Crystal & Symmetry & Case & Theory & Remark & Result & measured \\
\hline
ordered RuGe0.5Si0.5 & P2_1, No. 4 & uniaxial strain ∥ [010]: +0.75% & PET-OMat-S (machine-learned potential) & - & V/N 14.0 Å3/atom & - \\
MgCdSn2O6 & R3, No. 146 & uniaxial strain ∥ [1-100]: +1% & MACE-MPA-0 (machine-learned potential) & - & V/N 12.6 Å3/atom & - \\
wurtzite silicon carbide & - & B4-type starting model & LAK & doubtful: it includes the strain energy of another functional's geometry & enthalpy of formation -0.30 eV per atom & SiC (3C, F-43m): formation enthalpy -62.7 kJ/mol (298 K) \\
PtNiGeSi & P4mm & +1.5% biaxial strain in the (010) plane & GGA-PBE & - & V/N 14.3 Å3/atom & - \\
BiAsSe2Te & R3m & - & PET-MAD-S 1.6+D3(BJ) (machine-learned potential) & - & Hill shear modulus 20.54 GPa; Young's modulus (Voigt–Reuss–Hill average) 51.81 GPa; C11 77.24 GPa; C12 23.51 GPa; C13 23.18 GPa; C33 43.36 GPa & - \\
ordered Mg0.6Zn0.4O & Immm, No. 71 & - & GGA-PBE & - & Hill shear modulus 85.55 GPa; Young's modulus (Voigt–Reuss–Hill average) 216.8 GPa & - \\
Na2H2OS & Pm, No. 6 & uniaxial strain ∥ [001]: +1.6% & LDA & - & elastic strain energy 0.198 meV atom⁻¹; uniaxial stress (tension positive) 0.329 GPa & - \\
berlinite (aluminium phosphate) & P3_121, No. 152 & -2.4% (11-20) biaxial strain & r²SCAN & - & elastic strain energy 5.043 meV atom⁻¹; ⟨σ∥⟩ (tension positive) -2.225 GPa & - \\
fluorite-type cobalt disilicide & Fm-3m, No. 225 & (001) biaxial strain, ε∥ = +1.6%, ε⊥ = 0 & GFN1-xTB (tight binding) & without LO-TO splitting & highest-frequency Γ mode without LO–TO splitting 310 cm-1 & - \\
KBi2 & Fd-3m, No. 227 & - & r²SCAN & - & bulk elastic modulus 32 GPa & - \\
In3Ag5O4 & C2/m, No. 12 & - & MACE-MPA-0 (machine-learned potential) & - & Hill shear modulus 7.78 GPa; Young's modulus (Voigt–Reuss–Hill average) 21.82 GPa; ν_VRH 0.403; longitudinal acoustic velocity (polycrystalline average) 2.672 km s⁻¹; transverse acoustic velocity vT in polycrystalline form 1.079 km s⁻¹; θD from the mean sound velocity 134.9 K & - \\
wurtzite InN & P63mc & +1.5% biaxial strain in the (0001) plane & GGA-PBE & - & perpendicular strain ε⊥ along the (0001) normal -1.118 % & - \\